Simulation summary

A Fe(Si) center in beta-silicon nitride (charge +1, spin 5/2, about Cs symmetry, nucleus: Si with 4 N at 1.72 to 1.76 Å, 3.17 Å from the atom with the most spin) was studied in DD-PBE0 on HSE06 geometries (remark: a state with opposed spins is lower; not HSE06's ground state; the isotropic part lacks core polarization), where its isotropic ²⁹Si hyperfine coupling a equals 4.30 MHz and its axial ²⁹Si hyperfine coupling b (A∥ = a + 2b) equals -0.45 MHz.

Within r²SCAN, a Sb(N) center in wurtzite gallium nitride (total magnetization (μB): 1 for q = +3, 2 for q = +2) (remark: the spin is unsure; a lower electronic state was found; one charge would lose its carrier to a band; from an extrapolated curve; such barriers missed their lab check, and real ones can be far lower) is found to have a classical capture barrier from the configuration-coordinate curves (electron capture at charge +3) of 0.38 eV.

Within r2SCAN-D4//PBE0-D3(BJ), the gas-phase reaction CH3CH2I → C2H5 + I is found to have a reaction enthalpy at 298 K of 211.4 kJ/mol.

Within HSE06 on r2SCAN+rVV10 geometries, scandium-doped GaN, hexagonal BN-like polymorph with planarity enforced, 8.33% cation-site doping (in-plane lattice fixed to that of wurtzite (0001) at +3% biaxial strain, one Ga44Sc4N48 special quasirandom structure) (remark: not checked against measurements) is found to have a highest filled level relative to the wurtzite film's (aligned at the anions) of 0.45 eV and a lowest empty level relative to the wurtzite film's (aligned at the anions) of 0.35 eV.

Within r2SCAN+rVV10, a parallel bilayer of H-MoTe2 with its upper layer shifted 1/6 of the cell's long diagonal from AbA AbA stacking (under a vertical pressure of 8 GPa, sites lettered from the bottom, anions in capitals, AbA BcB is at 1/3) (remark: not checked against measurements) is found to have an energy (enthalpy) relative to AbA BcB stacking of 258.69 meV per unit cell, an interlayer spacing between the facing atomic planes of 3.283 Å and an electrostatic potential step (vacuum above minus below) of -32.0 mV.

the gas-phase dissociative electron attachment e⁻ + InEt(hmds) → In(hmds) + C2H5⁻ (hmds: bis(trimethylsilyl)amido) was studied in r2SCAN-D4//ωB97X-D3(BJ) (remark: not checked against measurements), where its thermochemical threshold energy at 0 K equals 0.93 eV.

Within HSE06, wurtzite GaN with Ca on 16.7% of the cation sites and Ge on 16.7% of the cation sites (stress-free, one quasi-random Ga32Ca8Ge8N48 cell) (remark: this method missed its lab check) is found to have a calculated band gap (counting any defect levels) of 2.15 eV.

Within RPBE on rescaled r2SCAN geometries, a free-standing 0.45 nm diameter [010] nanowire of Ru2Si (Pnma) (5 atoms per repeat, as Ru3Si2) is found to have a largest atomic magnetic moment of 1.02 μB, a lowest atomic magnetic moment (negative if opposed to the largest) of 0.00 μB and a net sum of the atomic magnetic moments (per 5-atom cell) of 1.34 μB.

an isolated pair of neutral K and Rh atoms (lowest electronic state found, spin-unrestricted) was studied in scalar-relativistic CCSD(T) (remark: unlike r2SCAN's), where its net number of unpaired spins (0.4 Å apart) equals 0.00.

the Ge(SiH3)(OH)2-SiH3 + Cl2 reaction in water (Ge–Si bond oxidation, cluster model of SiGe) (oxidation by a one-step mechanism, 1 mol dm⁻³ etchant, 3 explicit water molecules added) was studied in ωB97M-V/SMD//B3LYP-D4 (remark: this method missed its lab check; ωB97M-V's barriers for Ge and SiGe are far above those from measured etch rates), where its Gibbs energy barrier at 25 °C (largest rise from the reactants or any minimum reached first) equals 81.1 kJ/mol, its log10 of the Eyring rate per bond in s⁻¹ (25 °C, 1 mol/L of etchant) equals -1.4 and its log10 of the second-order Eyring rate constant per bond in L mol⁻¹ s⁻¹ (25 °C, dilute limit) equals -1.4.

An O atom (bonded to 4 In; 3.78 Å from the defect) at interstitial H (charge -1; as a hydroxyl; nearest metals Ga at 2.3 Å, In at 2.5 Å, In at 2.8 Å, In at 3.1 Å and In at 3.4 Å) in amorphous In-Ga oxide (In:Ga = 1:1) was studied in r²SCAN (remark: not checked against measurements; a learned potential made the glass; metals trap two of the electrons, and in HSE06 such forms are almost never as stable as charge +1; includes a lasting rearrangement of the glass; without the cell's charged background, about 0.2 eV higher per unit of positive charge; with the core hole its sign may differ), where its initial-state O 1s binding-energy shift (relative to its element's mean in the defect-free film) equals 0.04 eV and its initial-state O 1s binding-energy shift (relative to the same atom without the defect) equals 0.11 eV.

Within LAK on r2SCAN geometries, a Ga atom (neighbours O at 1.83, 1.84 and 1.85 Å; H at 1.61 Å; nearest metal Ga at 2.91 Å; 1.61 Å from the defect) at an O vacancy holding one H (charge +1; as H on metal; the missing O was bonded to 3 Ga; nearest metals Ga at 1.7 Å, Ga at 1.9 Å, Ga at 2.1 Å, Ga at 3.3 Å and Ga at 3.4 Å) in amorphous-phase Ga2O3 (remark: such values missed their lab check; a learned potential made the glass) is found to have a quadrupole coupling C_Q of ⁷¹Ga of 6.7 MHz and a field-gradient asymmetry η of 0.48.

Within DD-RSH-CAM, an As(Zr) center in zirconia (ZrO2) (Pca2_1, #29) (remark: this method missed its lab check) is found to have a highest stable charge of 1 e and a lowest stable charge of -1 e.

Migration of the H interstitial in dititanium nitride (Ti2N) (P4_2/mnm, #136) (highest TS for [001] diffusion, H–Ti coordination number 6) was studied in r²SCAN, where its Bader charge of H equals -0.76 e and its Bader volume of H equals 6.2 Å³.

Within rev-vdW-DF2, CH2C(CH)CH2 adsorbed on the Mo/N-terminated (001) surface of β-Mo2N (remark: the program warned about an electronic state) is found to have a net Bader charge on the adsorbate of -1.14 e, a work function change on adsorption (one adsorbate per 1.08 nm²) of -0.01 eV and a highest harmonic wavenumber of the adsorbate of 3083 cm-1.

A C atom (bonded to 3 H and N, and to Mo of the surface) of intact adsorbed Ta(NMe2)5 on bare Mo(110) surface (surface concentration Γ = 0.89 nm⁻²) was studied in r2SCAN+rVV10 (remark: partly dissociated, with a bond stretched by over 18%; at best metastable, as a reacted form is lower), where its shortest bond length C-H equals 1.10 Å, its longest bond length C-H equals 1.13 Å, its bond length C-N equals 1.46 Å, its bond length C-Mo (to the surface) equals 2.61 Å and its height above the adsorbate-free surface's top heavy atom equals 2.5 Å.